Simulation summary

| compound | system | theory | remark | shortest edge of the pseudocubic cell [Å] | middle edge of the pseudocubic cell [Å] | longest edge of the pseudocubic cell [Å] |
|---|---|---|---|---|---|---|
| Lu-substituted polar orthorhombic ZrO₂ with Lu on 6.25% of cation sites and 1.56% of the O sites vacant to compensate it | clamped to the polar phase's (111) plane at -2% biaxial strain, in its own lowest orientation, one quasi-random Zr30Lu2O63 cell | GGA-PBEsol | not checked against measurements | 5.035 | 5.065 | 5.212 |
| Be-substituted polar orthorhombic HfO₂ with Be on 3.12% of cation sites and 1.56% of the O sites vacant to compensate it | clamped to the polar phase's (111) plane at +2% biaxial strain, in its own lowest orientation, one quasi-random Hf31BeO63 cell | GGA-PBEsol | not checked against measurements | 5.057 | 5.077 | 5.275 |
| antipolar orthorhombic (Pbca) ZrO₂ co-doped with 6.25 cat.% Mg and 12.5 cat.% Nb | stress-free, one quasi-random Zr26Nb4Mg2O64 cell | GGA-PBEsol | not checked against measurements | 4.994 | 5.051 | 5.222 |
| orthorhombic antipolar Hf₀.₇₅Zr₀.₂₅O₂ (space group No. 61, Pbca) containing silicon on 6.25% of its cation sites | stress-free, one quasi-random Hf23Zr7Si2O64 cell | r2SCAN+rVV10 | not checked against measurements | 4.985 | 5.052 | 5.188 |
| HfO₂ with the monoclinic P21/c structure, C incorporated on 1.56% of anion sites, O-site vacancies (1.56%) providing charge compensation | stress-free, Hf32CO62 cell | GGA-PBEsol | not checked against measurements | 5.106 | 5.175 | 5.286 |
| monoclinic HfO₂, space group P21/c, with Sc on 6.25% and Mo on 3.12% of cation sites | stress-free, one quasi-random Hf29Sc2MoO64 cell | GGA-PBEsol | not checked against measurements | 5.088 | 5.169 | 5.265 |
| monoclinic (P21/c) Hf0.5Zr0.5O2 with Al on 6.25% of the cation sites and P on 6.25% of the cation sites | stress-free, one quasi-random Hf14Zr14Al2P2O64 cell | r2SCAN+rVV10 | not checked against measurements; a more distorted form of the stress-free monoclinic phase is lower | 5.121 | 5.154 | 5.324 |
| antipolar orthorhombic (Pbca) ZrO2 | clamped to the polar phase's (101) plane at -3% biaxial strain, in its own lowest orientation | r²SCAN | not checked against measurements | 4.920 | 5.083 | 5.266 |
| antipolar orthorhombic (Pbca) ZrO₂ co-doped with 3.12 cat.% Ba and 3.12 cat.% W | stress-free, one quasi-random Zr30BaWO64 cell | r2SCAN+rVV10 | not checked against measurements | 5.052 | 5.103 | 5.274 |
| Lu-substituted polar orthorhombic Hf₀.₅Zr₀.₅O₂ with Lu on 6.25% of cation sites and 1.56% of the O sites vacant to compensate it | clamped to the polar phase's (001) plane at +2% biaxial strain, in its own lowest orientation, one quasi-random Hf15Zr15Lu2O63 cell | r²SCAN | not checked against measurements | 5.007 | 5.163 | 5.377 |
| orthorhombic antipolar ZrO₂ (space group No. 61, Pbca) containing cerium on 12.5% of its cation sites | clamped to the polar phase's (001) plane at +2% biaxial strain, in its own lowest orientation, one quasi-random Zr28Ce4O64 cell | GGA-PBEsol | not checked against measurements | 4.995 | 5.204 | 5.395 |
| Sc-substituted polar orthorhombic HfO₂ with Sc on 6.25% of cation sites and 1.56% of the O sites vacant to compensate it | clamped to the polar phase's (111) plane at -1% biaxial strain, in its own lowest orientation, one quasi-random Hf30Sc2O63 cell | r²SCAN | not checked against measurements | 5.019 | 5.053 | 5.214 |